tetragonal AlFe8 (I4/mmm, tetragonal) was studied in DFT (PBEsol), where its formation energy equals -0.08 eV per atom.
Zn4Hg2Se4TeS (Cm) was studied in r2SCAN meta-GGA, where its ρ_calc equals 6.250 g cm⁻³, its average nearest-neighbor distance ⟨d_NN⟩ equals 2.481 angstrom, its lattice parameter along the a axis equals 15.47 angstrom, its b-axis length equals 4.112 angstrom, its lattice constant c equals 9.908 angstrom and its cell angle beta (conventional cell) equals 106.3 deg.
Within BEEF-vdW, monoclinic AsBiSe (C2/m, monoclinic) (external pressure of 1 GPa) is found to have a softest optical mode frequency at q = 0 (negative if unstable) of -29.68 1/cm.
Within rVV10, trigonal GeS7SeSn3 (P3m1, trigonal) is found to have a Voigt–Reuss–Hill shear modulus of 19.34 GPa, a Hill-averaged Young's modulus of 49.37 GPa, a C11 of 110.0 GPa, a C12 of 36.77 GPa and a C13 of 17.57 GPa.
Within TASK, monoclinic InSSb3Te5 (Pm, monoclinic) is found to have a computed direct gap E_g,dir of 0.926 eV.
Within HSE06 hybrid DFT, orthorhombic CsFr3H4Pt2 (Amm2, orthorhombic) is found to have an average volume per atom of 28.1 Å^3/atom.
tetragonal As4CaPd2 (I4/mmm, tetragonal) was studied in optB86b-vdW, where its density of states N(E) averaged over approximately E_F ± 0.4 eV equals 0.377 states/eV per atom.
cubic CSn7 (P-43m, cubic) was studied in DFT-LDA, where its average volume per atom equals 28.2 Å^3/atom.
ScInZnSe3 (Cmcm) (-1% biaxial strain in the (010) plane) was studied in PET-OMAD-S (machine-learned potential), where its E(ε) − E(0) equals 1.261 meV per atom and its average in-plane stress (σ_xx + σ_yy)/2 (tensile > 0) equals -0.880 GPa.
Within HSE06 hybrid DFT, hexagonal Ni5Ta (P-62m, hexagonal) ([0001] axis strained by -4.5%, remaining dimensions unchanged) is found to have a computed band gap E_g of 0.00 eV.
Within HSE06 hybrid DFT, In4AsSb3 (R3m) is found to have a formation energy of -0.24 eV per atom.
La4Pd2Zn2BC (I4/mmm) (-1.2% uniaxial strain along [100]) was studied in r2SCAN meta-GGA, where its average volume per atom equals 23.3 Å^3/atom.
Ca2LaInN (P4/mmm) was studied in r2SCAN meta-GGA, where its average volume per atom equals 25.1 Å^3/atom.
Within DFT (PBEsol), tetragonal Al7Ca2Cd (P4mm, tetragonal) (remark: without LO-TO splitting) is found to have an ω_max(Γ) of 405 1/cm.
Within HSE06 hybrid DFT, tetragonal BaCaGe2Rh2 (P4mm, tetragonal) is found to have a computed band gap E_g of 0.00 eV.
TaRh2 (Cmcm) (on the lattice of TaPt2) was studied in HSE06 hybrid DFT, where its computed band gap E_g equals 0.00 eV.
Within DFT (PBEsol), CaBi2S3O (Cm) is found to have a lattice parameter along the a axis of 13.40 angstrom, a b-axis length of 3.908 angstrom, a lattice constant c of 6.807 angstrom, a ρ_calc of 5.583 g cm⁻³, an average nearest-neighbor distance ⟨d_NN⟩ of 2.516 angstrom and a cell angle beta (conventional cell) of 108.0 deg.
monoclinic aluminum phosphate (P21, monoclinic) was studied in DFT (PBEsol), where its formation energy equals -2.68 eV per atom. In the lab, AlPO4 (phase not stated) shows a formation enthalpy of -1733.8 kJ/mol (single crystal, 298 K).
tetragonal CdSe4Zn3 (P-4m2, tetragonal) (+0.75% biaxial strain parallel to (110)) was studied in r2SCAN meta-GGA (remark: without LO-TO splitting), where its ω_max(Γ) equals 230 1/cm.
Zn2SiO4 (I-42m) (-0.5% uniaxial strain along [001]) was studied in HSE06 hybrid DFT, where its computed band gap E_g equals 4.59 eV. Experiment gives unstrained Zn2SiO4 (willemite, R-3) a band gap of 5.4 eV.
tetragonal CGe2LaMo2 (P4/mmm, tetragonal) was studied in vdW-DF3-opt2, where its average volume per atom equals 16.8 Å^3/atom.
tetragonal AlGaPSb (P-4m2, tetragonal) (external pressure of 6 GPa) was studied in r2SCAN meta-GGA, where its ΔV/V_0 equals -7.181 %.
tetragonal CaGeMg (P4/nmm, tetragonal) was studied in r²SCAN-L (remark: doubtful: the gap is so narrow that the bands may be inverted), where its m_e* equals 0.51 m₀.
orthorhombic CGe8Si (Imm2, orthorhombic) (-1.2% biaxial strain parallel to (001)) was studied in PET-OMAD-S (machine-learned potential), where its E(ε) − E(0) equals 2.491 meV per atom and its average in-plane stress (σ_xx + σ_yy)/2 (tensile > 0) equals -1.677 GPa.
Cu2Sb-type manganese aluminum germanide (-1% biaxial strain parallel to (110)) was studied in MACE-MPA-0 (machine-learned potential) (remark: without LO-TO splitting), where its ω_max(Γ) equals 309 1/cm.
Within r²SCAN+D3(BJ)-ATM+SOC, trigonal BiFTe (P3m1, trigonal) (under uniaxial strain of +1.6% in the [11-20] direction) is found to have an average volume per atom of 25.2 Å^3/atom.
rhombohedral HfPtSe6Sn (R3, rhombohedral) (external pressure of 3 GPa) was studied in r²SCAN+D3(BJ), where its lattice parameter along the a axis equals 6.403 angstrom, its lattice constant c equals 17.43 angstrom, its ρ_calc equals 7.775 g cm⁻³, its average nearest-neighbor distance ⟨d_NN⟩ equals 2.554 angstrom, its shortest bond length from Hf to its first coordination sphere equals 2.659 angstrom and its distance from Hf to its farthest first-shell neighbor equals 2.673 angstrom.
tetragonal FeMn4 (I4/m, tetragonal) (external pressure of 12 GPa) was studied in optB86b-vdW, where its computed band gap E_g equals 0.00 eV.
Within HISS, monoclinic CaKO4RbSn (P2/m, monoclinic) (+1.5% biaxial strain parallel to (001)) is found to have a computed band gap E_g of 4.57 eV.
Within HSE03, hexagonal CuGeNS (P63mc, hexagonal) is found to have a computed band gap E_g of 0.00 eV.
rhombohedral AlHgPSe (R3m, rhombohedral) was studied in LAK, where its computed direct gap E_g,dir equals 1.237 eV.
Within TASK, TaWS3Te (P3m1) (+3% uniaxial strain along [1-100], other dimensions held) is found to have a density of states N(E) averaged over approximately E_F ± 0.2 eV of 0.405 states/eV per atom.